Calculated properties

With rev-vdW-DF2//r2SCAN+rVV10, we obtain for the etch step (*O)SiCl3 + HCl(g) + H2O(g) → *OH + H2O(g) + SiCl4(g) (HCl breaking the last Si-O back bond, with H2O as the proton's relay; once the site has reacted with 2 HCl) on OH-terminated SiO₂(101) (α-cristobalite, single silanols, 4.9 OH nm⁻²) (1.63 nm² supercell) (remark: r2SCAN+rVV10 missed its lab check on barriers; a higher saddle may lie on the way; a proton is already shared or passed in the adsorbed state; other bonds change too; the saddle covers only a later part of the step; the saddle covers only part of the step) an E(TS) − E(adsorbed reactants) of 2.00 eV and a ΔE_overall (maximum of later-state minus earlier-state energy, incl. desorption) of 2.00 eV.